compound, symmetry, system, functional, remark, result
Sr2Ag6AlGa3, No. 187, -, DFT-LDA, doubtful: it includes the strain energy of another functional's geometry, E_form -0.26 eV atom⁻¹
InTe, No. 164, -, DFT-LDA, -, lowest zone-center optical phonon frequency (negative if imaginary) 35.88 cm-1
HfZrMoCu, No. 216, -, HSE06 hybrid DFT, -, lowest zone-center optical phonon frequency (negative if imaginary) 150.6 cm-1
BS, No. 164, -, PBEsol on HSE06 bands + SOC, -, direction-averaged μ_e at 300 K 177.5 cm²/Vs; basal-plane electron mobility at 300 K 214.0 cm²/Vs; electron mobility parallel to c at 300 K 104.6 cm²/Vs; basal-plane hole mobility at 300 K 73.70 cm²/Vs
Zr2PdAl3, No. 166, +3% uniaxial strain along [1-100], r2SCAN meta-GGA, -, electronic density of states near the Fermi level (within about 0.2 eV) 0.871 states/eV per atom; strain energy 9.844 meV per atom; uniaxial stress σ (positive in tension) 5.921 GPa
H5NI2, No. 44, -, DFT-LDA, -, polycrystalline shear modulus in the Voigt-Reuss-Hill approximation 5.65 GPa; E_Hill 15.10 GPa; polycrystalline Poisson's ratio ν (Hill average) 0.336
BaAu2SiS3Se, P1, -, HSE06 hybrid DFT, -, theoretical E_g^dir 2.222 eV
In3Ga2As5, R3m, +3% biaxial strain in the (0001) plane, DFT (PBEsol), -, lowest zone-center optical phonon frequency (negative if imaginary) 33.04 cm-1
Zr2N, No. 141, +3% biaxial strain in the (001) plane, DFT (PBEsol), without LO-TO splitting, top zone-centre optical mode 562 cm-1
ScGeSbSe4, No. 160, -, rVV10, -, lowest zone-center optical phonon frequency (negative if imaginary) 36.54 cm-1
CsSrH2F, No. 123, +3% biaxial strain in the (001) plane, DFT-LDA, without LO-TO splitting, top zone-centre optical mode 1001 cm-1
Mg2ZrAu4Ge, No. 123, on the lattice of Mg2ZrRh4Ge, DFT (PBEsol), -, theoretical VBM–CBM gap 0.00 eV
NbNi2Si2, No. 139, -, DFT (PBEsol), without LO-TO splitting, top zone-centre optical mode 552 cm-1
fluorite-type PtAl2, Fm-3m, -, HSE06 hybrid DFT, without LO-TO splitting, top zone-centre optical mode 296 cm-1
CsH, No. 194, -, AM05, without LO-TO splitting, top zone-centre optical mode 691 cm-1
PtNi3, No. 166, -, MEAM (force field), -, V/N 12.2 Å³/atom